First-principles data

According to r2SCAN+rVV10, a freestanding (010)-oriented monoclinic HfO₂ (P21/c) thin film with a thickness of 6 cation layers (2 O replaced by 2 F apiece on each surface per 26 Å² cell) (remark: not checked against measurements; the k-mesh can miss a band edge) has an electron affinity (from the bulk band edge, mean of both faces) of 4.54 eV.
According to one-shot HSE06 on r2SCAN+rVV10 orbitals and geometries, an unsupported (101) nanosheet comprising 5 cationic layers of t-Hf₀.₅Zr₀.₅O₂ (P42/nmc) (indices in the a, b, c = 3.6, 3.6, 5.2 Å setting, Hf/Zr alternating plane by plane, after adsorption of 3 NH₃ per side per 45 Å² cell) (remark: not checked against measurements; it may have no barrier to the lower form; some molecules are loosely bound and turn easily; sensitive to the arrangement of H; only metastable; the k-mesh can miss a band edge) has an electron affinity (from the bulk band edge, face with the higher vacuum level) of 0.67 eV and an electron affinity (from the bulk band edge, face with the lower vacuum level) of 0.31 eV.
At the r2SCAN+rVV10 level, a polar o-phase (Pca21) ZrO₂ (110) film with 8 layers of metal ions and vacuum on both sides (polar axis ∥ c, biaxial strain ε = -1.5%, uncapped) (remark: not checked against measurements; the k-mesh can miss a band edge) shows an electron affinity (from the bulk band edge, mean of both faces) of 1.66 eV.